Calculated properties

We ran r2SCAN+rVV10 on an unsupported (110) nanosheet comprising 8 cationic layers of orthorhombic Pca21-Hf0.5Zr0.5O2 (polar axis c, Hf and Zr in alternate planes, 2×1 cell, bare) (remark: not checked against measurements) and found that its mean bond length of O bound to 2 cations (at the surface) is 2.00 Å, its mean Bader charge of O bound to 2 cations (at the surface) is -1.26 e, its mean bond length of O bound to 3 cations (at the surface) is 2.11 Å and its mean Bader charge of O bound to 3 cations (at the surface) is -1.31 e. We ran rev-vdW-DF2//r2SCAN+rVV10 on the reaction SiH(NMe2)3 → Si(NMe2)3* + H* (SiH(NMe2)3 = tris(dimethylamino)silane) at a full inhibitor layer of butanethiol (bound by BuSH → C4H9* + S* + ½ H2; 2.7 per nm²) on clean W(110) surface (1.48 nm² cell) (remark: not checked against measurements) and found that its transition-state energy (relative to the separated reactants) is 0.94 eV, its activation barrier (from the adsorbed state) is 1.75 eV and its reaction energy (from the separated reactants to the adsorbed products) is -0.54 eV. When a C atom (in C6H6Mo; bonded to H, 2 C and Mo; one of 6 alike) of reacted Mo(C6H6)2 (split into C6H6Mo (on O and Ru) and C6H6 (with no bond to the surface)) on 0.25 ML O(hcp)/Ru(0001)-(2×2) (coverage 0.99 per nm²) is calculated with r2SCAN ΔSCF on r2SCAN+rVV10 geometries (remark: its lab check passed, but had no case like this; other products may be lower), the core-level C 1s binding energy (from the Fermi level, calibrated to one measured line) is 284.55 eV. We ran rev-vdW-DF2//PBE0-D3(BJ) on the gas-phase reaction SiH3Br → SiH2 + HBr (remark: not checked against measurements) and found that its reaction enthalpy at 298 K is 302.3 kJ/mol.